Computed values

Gd-Mg-Hg-In compound Gd₃Mg₃HgIn₂ in P6̄2m by r2SCAN meta-GGA => mercury electric field gradient (V_zz) -10.6 ×10²¹ V/m², Hg quadrupolar asymmetry parameter η_Q 0.23, magnitude of the Hg quadrupole coupling constant 99.4 MHz, highest pure quadrupole resonance frequency of mercury 50.2 MHz
glassy ZnSnO₃, V_O, mean over sites by r2SCAN meta-GGA (remark: the same calculation in HSE06 failed its lab check; a learned potential made the glass; only 1 of 6 sites gave a value) => trap level E_t − E_v (0/−1) 2.59 eV
Te2O3F2 in P-1, O on F's site, site 2i at 0.18 0.46 0.71, in the growth that favours it most by r2SCAN+rVV10 with HSE06 band edges (remark: further charges may be stable) => formation energy for E_F in the middle of the band gap 0.44 eV
aluminum vanadium sulfide (Al₂VS₄) in C2/m by r2SCAN + SOC => anisotropy constant K 0.0079 MJ/m³, magnetocrystalline anisotropy (MCA) 0.0059 meV per magnetic atom
inverse spinel magnesium ferrite in P4₁22 by r2SCAN + SOC => magnetocrystalline anisotropy (MCA) 0.021 meV per magnetic atom
rhombohedral LaAlO3 in R-3c, N on O's site next to Si on Al's site by PBE0 => trap level E_t − E_v (+4/+1) 1.64 eV, trap level E_t − E_v (+1/0) 2.11 eV
Pt-Cu-Au compound PtCu₅Au₄ in P4/mmm by r2SCAN meta-GGA => platinum electric field gradient (V_zz) 7.72 ×10²¹ V/m², Pt quadrupolar asymmetry parameter η_Q 0.00
B2 SmRh by r2SCAN meta-GGA => formation energy relative to the convex hull 8 meV per atom
Ba(BrO3)2·H2O in C2/c, holes by HSE06 + SOC (remark: The holes are so heavy that they may hop rather than move in bands, which the calculation assumes) => Seebeck coefficient at 300 K and a carrier concentration of 1e+18 cm⁻³ 760 μV K⁻¹, Seebeck coefficient at 300 K and a carrier concentration of 1e+19 cm⁻³ 561 μV K⁻¹, Seebeck coefficient at 300 K and a carrier concentration of 1e+20 cm⁻³ 363 μV K⁻¹, Seebeck coefficient at 300 K and a carrier concentration of 1e+21 cm⁻³ 165 μV K⁻¹
K3Cd2SbO6 in C2/m, Sb on Cd's site, in the growth that favours it most by r2SCAN with HSE06 band edges (remark: further charges may be stable) => formation energy for E_F in the middle of the band gap -0.04 eV
LiHg2GaCl4 in Fddd by r2SCAN+rVV10 => magnitude of the Hg quadrupole coupling constant 11.5 MHz, highest pure quadrupole resonance frequency of mercury 6.04 MHz
PdIrO4 in I41md, 193Ir Mössbauer spectrum by r2SCAN meta-GGA => quadrupole splitting (QS) at the Ir site -3.34 mm/s, iridium electric field gradient (V_zz) -20.3 ×10²¹ V/m², Ir quadrupolar asymmetry parameter η_Q 0.64
tungstenite (tungsten disulfide) in P6₃/mmc, Hf_W by DD-RSH-CAM (remark: this method failed its lab check on such levels) => trap level E_t − E_v (0/−1) 0.29 eV
calcium zirconium oxide (Ca₂ZrO₄) in Pbam, Nb_Zr, in the growth that favours it most by r2SCAN with HSE06 band edges => defect formation energy at the valence band maximum (q = +1) -3.53 eV, defect formation energy at the valence band maximum (q = 0) 0.56 eV, defect formation energy at the valence band maximum (q = -1) 5.54 eV
Zr-Pd-Au-Al compound ZrPdAuAl in P6₃mc by r2SCAN meta-GGA => gold electric field gradient (V_zz) -0.70 ×10²¹ V/m², Au quadrupolar asymmetry parameter η_Q 0.00, magnitude of the Au quadrupole coupling constant 9.26 MHz, highest pure quadrupole resonance frequency of gold 4.63 MHz
Y-Sc-Ag-Au compound YScAgAu in P4mm, Mössbauer signal from 197Au nuclei by r2SCAN meta-GGA => quadrupole splitting (QS) at the Au site -1.10 mm/s, gold electric field gradient (V_zz) -10.4 ×10²¹ V/m², Au quadrupolar asymmetry parameter η_Q 0.00
calcite calcium carbonate in R3̄c, at 300 K by r2SCAN meta-GGA => lattice thermal conductivity along the a axis within a single 100 nm grain 3.2 W/(m K), lattice thermal conductivity along the b axis within a single 100 nm grain 3.2 W/(m K), lattice thermal conductivity along the c axis within a single 100 nm grain 3.5 W/(m K)
Fe6CoNi in R-3m by r2SCAN + SOC => anisotropy constant K -0.047 MJ/m³, magnetocrystalline anisotropy (MCA) -0.0034 meV per magnetic atom
rubidium iron telluride (RbFe₂Te₃) in Cmcm, Fe(2p) photoemission peak, reference: LaFePO, in space group 129 by r2SCAN meta-GGA => core-level-to-VBM binding energy difference 707.54 eV, ΔBE 0.74 eV, screening contribution to the core-level shift 0.04 eV
indium gallium zinc oxide in R3m, Pt_Zn by r2SCAN with HSE06 band edges => trap level E_t − E_v (+2/+1) 1.42 eV, trap depth E_c − E_t (+2/+1) 1.59 eV, trap level E_t − E_v (+1/0) 2.24 eV, trap depth E_c − E_t (+1/0) 0.76 eV
Sc-Rh-Au compound Sc₄Rh₃Au in P4/mmm, Mössbauer signal from 197Au nuclei by r2SCAN meta-GGA => quadrupole splitting (QS) at the Au site 0.12 mm/s, gold electric field gradient (V_zz) 1.11 ×10²¹ V/m², Au quadrupolar asymmetry parameter η_Q 0.00
ScMnNi in Imma by r2SCAN + SOC => orbital moment per Mn atom (M ∥ a) 0.013 μB, μ_orb of Mn (spins ∥ b) 0.011 μB
Na2ZnGeO4 in Pc by r2SCAN meta-GGA => root-mean-square displacement of Na along one axis at 0 K 0.065 angstrom, root-mean-square displacement of Zn along one axis at 0 K 0.043 angstrom, root-mean-square displacement of Ge along one axis at 0 K 0.037 angstrom, root-mean-square displacement of O along one axis at 0 K 0.060 angstrom
Sr-Ni-Pt compound SrNi₂Pt₃ in P6/mmm by r2SCAN meta-GGA => MFA critical temperature T_c 126 K, Weiss temperature θ_W -82 K, maximum magnon velocity v_max 49 km/s